We ran r2SCAN+rVV10 on KMnHCl2 [P4/mmm] and found that its calculated direct band gap is 2.47 eV.
When Na5MnO4 [Pmn21] is calculated with DFT (r2SCAN), the E$_f$ is -1.64 eV/atom.